Calculated properties

Compound & Symmetry & Method & Result \\
\hline
In3Ni2La4 & P2/m, #10 & r²SCAN & nearest neighbours (Ni–Ni) 2.42 Å; nearest neighbours (La–Ni) 2.83 Å; nearest neighbours (Ni–In) 2.84 Å; nearest neighbours (In–In) 3.08 Å \\
Al9Pd2Sr & P6/mmm, #191 & r²SCAN & nearest neighbours (Pd–Al) 2.34 Å; nearest neighbours (Sr–Al) 3.54 Å \\
In5Ti2Zr5 & C2/m, #12 & r²SCAN & nearest neighbours (Ti–In) 2.94 Å; nearest neighbours (Zr–Ti) 2.95 Å; nearest neighbours (In–In) 2.97 Å; nearest neighbours (Zr–In) 3.01 Å \\
AlPd8Si2 & C2/m, #12 & r²SCAN & nearest neighbours (Pd–Si) 2.36 Å; nearest neighbours (Pd–Al) 2.51 Å \\
Mo4GaTe4S4 & F-43m, #216 & r²SCAN & nearest neighbours (Mo–S) 2.36 Å; nearest neighbours (Ga–Te) 2.53 Å \\
W2CoLa2Sr2O12 & R-3m, #166 & r²SCAN+U & nearest neighbours (W–O) 1.85 Å; nearest neighbours (Co–O) 2.03 Å; nearest neighbours (Sr–O) 2.60 Å; nearest neighbours (La–O) 2.66 Å \\
InHf2 & I4/mmm, #139 & r²SCAN & nearest neighbours (Hf–Hf) 3.09 Å; nearest neighbours (In–In) 3.09 Å \\
Al2Rh4NiFe & P4/mmm, #123 & r²SCAN & nearest neighbours (Fe–Rh) 2.57 Å; nearest neighbours (Ni–Rh) 2.57 Å; nearest neighbours (Rh–Al) 2.57 Å \\
In2PdRh3Y2 & P3m1, #156 & r²SCAN & nearest neighbours (Rh–In) 2.70 Å; nearest neighbours (Pd–In) 2.74 Å; nearest neighbours (Y–Rh) 2.92 Å \\
PtLiNaO3 & P2_1/m, #11 & r²SCAN & nearest neighbours (Li–O) 1.95 Å; nearest neighbours (Pt–O) 1.99 Å; nearest neighbours (Na–O) 2.28 Å \\
Au2PdSr2 & C2/m, #12 & r²SCAN & nearest neighbours (Pd–Au) 2.69 Å; nearest neighbours (Sr–Pd) 3.17 Å \\
Ga5AuRh6 & Cmmm, #65 & r²SCAN & nearest neighbours (Rh–Ga) 2.54 Å; nearest neighbours (Rh–Au) 2.69 Å \\
KYMgTe3 & Cmcm & r²SCAN+rVV10 & nearest neighbours (Mg–Te) 2.74 Å; nearest neighbours (Y–Te) 3.10 Å; nearest neighbours (K–Te) 3.53 Å \\
C4H9FNO3P & P2_12_12_1, #19 & r²SCAN+rVV10 & nearest neighbours (H–N) 1.03 Å; nearest neighbours (C–H) 1.09 Å; nearest neighbours (C–F) 1.42 Å; nearest neighbours (C–O) 1.44 Å; nearest neighbours (P–O) 1.50 Å \\
C18H15Cl3N2Zn & P-1 & r²SCAN+rVV10 & nearest neighbours (N–H) 1.02 Å; nearest neighbours (H–C) 1.08 Å; nearest neighbours (N–C) 1.33 Å; nearest neighbours (C–C) 1.37 Å; nearest neighbours (N–Zn) 2.06 Å; nearest neighbours (Zn–Cl) 2.24 Å \\
ReZn2LiN4 & Pmn2_1, #31 & r²SCAN & nearest neighbours (Re–N) 1.81 Å; nearest neighbours (Zn–N) 2.02 Å; nearest neighbours (Li–N) 2.10 Å \\